First-principles data

When Nb5Fe (space group No. 123) ((001) plane strained biaxially by +1.6%) is calculated with PBEsol, the magnetic moment per atom is 0.09 Bohr magnetons per atom. We ran PBEsol+SOC on Ti3Rh (space group No. 225) (remark: not the ground state) and found that its magnetic moment per atom is 0.40 Bohr magnetons per atom. When Mo3Mn3Ir3Si2Ge (space group No. 44) is calculated with vdW-DF-C09, the magnetic moment per atom is 0.55 Bohr magnetons per atom. We ran optB88-vdW on NiPd2Zn (space group No. 225) (cell parameters taken from NiAu2Zn) and found that its magnetic moment per atom is 0.16 Bohr magnetons per atom. We ran r2SCAN on MnRh2Ga (space group No. 225) and found that its magnetic moment per atom is 1.09 Bohr magnetons per atom. When MgMn2Au3 (space group No. 123) is calculated with r²SCAN+rVV10 (remark: not the ground state), the magnetic moment per atom is 1.44 Bohr magnetons per atom. When BaReF6 (space group No. 148) is calculated with optB88-vdW, the magnetic moment per atom is 0.38 Bohr magnetons per atom. When LuDyO4 (space group No. 8) is calculated with PBEsol+SOC, the magnetic moment per atom is 0.82 Bohr magnetons per atom. We ran HSE06 on FeGa (space group Pm-3m) (on the lattice of FeAl) and found that its magnetic moment per atom is 1.21 Bohr magnetons per atom. We ran PBEsol+SOC on Ca2MoCuN2 (space group No. 47) and found that its magnetic moment per atom is 0.31 Bohr magnetons per atom. We ran r2SCAN on TiNb2Mn3 (space group No. 123) and found that its magnetic moment per atom is 0.08 Bohr magnetons per atom. When Cr2FeAl (space group Pmmm) is calculated with PBEsol (remark: doubtful), the magnetic moment per atom is 0.23 Bohr magnetons per atom. When Y4NbV3Si4 (space group No. 121) is calculated with PBEsol (remark: doubtful: two programs disagree under PBEsol), the magnetic moment per atom is 0.16 Bohr magnetons per atom. When WCu2Ni (space group No. 123) (cell parameters taken from WRu2Ni) is calculated with LDA, the magnetic moment per atom is 0.35 Bohr magnetons per atom. When Ti2MnVPt4 (space group No. 65) is calculated with PBEsol (remark: doubtful), the magnetic moment per atom is 0.30 Bohr magnetons per atom. We ran HSE06 on MnTe (space group No. 36) ((100) plane strained biaxially by -2.4%) and found that its magnetic moment per atom is 0.00 Bohr magnetons per atom. Measurements on MnSe2 (P-3m1) find a saturation moment per atom of 1.3 μB (monolayer, film, approximate, MBE-grown on GaSe-seeded GaAs). We ran r²SCAN+rVV10 on 1T-MnSe2 ((0001) plane strained biaxially by +0.75%) and found that its magnetic moment per atom is 1.01 Bohr magnetons per atom. We ran EV93 on NiZrF6 (space group R-3m) (on the lattice of PdZrF6) and found that its magnetic moment per atom is 0.25 Bohr magnetons per atom. We ran PBEsol on Pt2NiGa (space group P4/mmm) (+6.75% shear strain between [001] and [100]) and found that its magnetic moment per atom is 0.00 Bohr magnetons per atom. We ran LDA+U+SOC on EuSb2O4I (space group No. 123) and found that its magnetic moment per atom is 0.74 Bohr magnetons per atom. When CaMnCr4Se8 (space group F-43m) (-0.5% uniaxial strain along [111]) is calculated with PBEsol, the magnetic moment per atom is 1.21 Bohr magnetons per atom. When BaRhPO6 (space group No. 149) is calculated with HSE06, the magnetic moment per atom is 0.22 Bohr magnetons per atom. We ran r²SCAN+rVV10 on Ti2Co (space group No. 139) (at 4 GPa) and found that its magnetic moment per atom is 0.18 Bohr magnetons per atom. We ran PBEsol+U on corundum-type V2O3 (space group No. 167) and found that its magnetic moment per atom is 0.80 Bohr magnetons per atom.